Calculated properties

interstitial H in amorphous InGaZnO4 of low density (5.53 g/cm³) (168-atom sample no. 8) was studied in HSE06 (relaxed in HSE06) + transition-state theory with r²SCAN prefactors (remark: a learned potential made the glass; the activation energy is too high, to judge by measurements), where its log10(D [cm²/s]) (q = +1, T = 100 °C) equals -19.9, its log10(D [cm²/s]) (q = +1, T = 200 °C) equals -15.9, its log10(D [cm²/s]) (q = +1, T = 300 °C) equals -13.2 and its log10(D [cm²/s]) (q = +1, T = 400 °C) equals -11.4.
Y-substituted Ga$_{0.75}$Sc$_{0.25}$N in the rocksalt structure (Y cation-site fraction 12.5%) (stress-free, one quasi-random Ga30Sc12Y6N48 cell) was studied in HSE06 on r²SCAN+rVV10 geometries (remark: this method missed its lab check), where its calculated bandgap energy (counting any defect levels) equals 2.8 eV.
Within transition-state theory on RPBE//r²SCAN+rVV10, the etch step (*Si)SiH3 + HF(g) → *SiH + SiH3F(g) (HF breaking the last Si-Si back bond) on Si(111), with one H on each top Si atom (1.15 nm² cell) (remark: r2SCAN+rVV10 missed its lab check on barriers) is found to have a log10 r (r in s⁻¹ per free site) from the gas phase at 1 Torr, 25 °C of -23.1, a log10 r (r in s⁻¹ per free site) from the gas phase at 1 Torr, 250 °C of -12.0 and a log10 r (r in s⁻¹ per free site) from the gas phase at 1 Torr, 600 °C of -6.1.
Within BEEF-vdW on rescaled rev-vdW-DF2 geometries, one As atom filling a single Si vacancy 2.1 Å beneath the Sc-terminated (010) facet of ScSi (axes c < a < b) (remark: the same calculation in rev-vdW-DF2 missed its lab check on pure metals) is found to have a formation energy of substitutional As at the Si site relative to AsH$_3$(g) − 3/2 H$_2$(g) and Si(s) of -0.90 eV and a seg. energy (ref. like site at depth 5.4 Å, negative favors this site) of 0.00 eV.
Within r²SCAN-D4//ωB97X-D3(BJ), the gas-phase dissociative electron attachment e⁻ + ZrCl2(NEt2) → ZrCl2⁻ + NEt2 (remark: not checked against measurements) is found to have a thermochemical threshold at 0 K of 2.61 eV.
Within HSE06 hybrid DFT, a nitrogen-on-oxygen substitution in monoclinic ZrO$_2$ [P2$_1$/c] (on the 4e site with 3 Zr + 1 O neighbours at a mean 2.21 Å) (remark: a further charge may be stable; the carriers may be the host's own; a charge may not be stable; not checked against measurements) is found to have a maximum stable charge state of 5 e.
Within harmonic transition-state theory on r²SCAN+rVV10//rev-vdW-DF2, the reaction CH2CHCHCH2* + O* → CH2CHCCH2* + OH* on Rh(111) (remark: the same calculation in rev-vdW-DF2 missed its lab check on barriers; the slab's lower magnetic state isn't used) is found to have a log10(k$_f$/s⁻¹) at 200 °C, per site at unit coverages of -1.0, a log10(k$_f$/s⁻¹) at 300 °C, per site at unit coverages of 1.5, a log10(k$_f$/s⁻¹) at 400 °C, per site at unit coverages of 3.2 and a 300 °C reverse rate constant per site at unit coverages, log10(k/s⁻¹) of 2.7.
1,5-cyclooctadiene adsorbed on hydroxylated α-Al2O3(0001), with 15.3 bridging OH per nm² (coverage 0.73 per nm², intact) was studied in r²SCAN+rVV10, where its deformation energy of the substrate equals 0.00 eV, its adsorbate deformation energy equals 0.01 eV, its interaction energy of the deformed adsorbate and surface equals -0.77 eV and its nonlocal correlation contribution to the adsorption energy (dispersion) equals -0.42 eV.
Within HSE06 on r²SCAN+rVV10 geometries, the antipolar Pbca phase of ZrO$_2$ with 12.5% of the cations replaced by Gd, another 6.25% by Ce and 3.12% of the O atoms removed for charge compensation (stress-free, one quasi-random Zr26Gd4Ce2O62 cell) (remark: not checked against measurements; the antipolar phase is strongly distorted; 4f levels left out) is found to have a calculated bandgap energy (counting any defect levels) of 3.7 eV.
Within optB86b-vdW, a 5-layer stack of WS2 in AbA BcB CaC AbA BcB stacking (sites lettered from the bottom, anions in capitals) (remark: not checked against measurements) is found to have a unit-cell parameter frozen at the single-layer value of 3.168 Å, an interlayer adhesion energy per interface of 25.10 meV/Å², an out-of-plane potential difference (top minus bottom, in vacuum) of -230.2 mV and a vertical 2D polarization (up is positive) of -2.038 pC/m.
Within r²SCAN+rVV10, TiO$_2$:Mg (rutile, 1 Mg_Ti + 1 V_O in 8 f.u.) (lowest arrangement found, (001) film at +2% biaxial strain, space group Cm) (remark: not checked against measurements) is found to have an average Mg bond length of 2.007 Å, a minimum bond length around Mg of 1.962 Å, a CN_eff(Mg) of 5, a Δr$_{max}$(Mg) from the ideal site of 0.14 Å, an average Ti bond length of 1.937 Å and a minimum bond length around Ti of 1.732 Å.
one iridium atom on an unsupported 1T-SnS$_2$ monolayer with two sulfur vacancies, one on each side, at the closest possible distance was studied in rev-vdW-DF2 on r²SCAN+rVV10 geometries (remark: not checked against measurements), where its ΔE‡ for passage through the sheet, relative to the landing site equals 2.26 eV.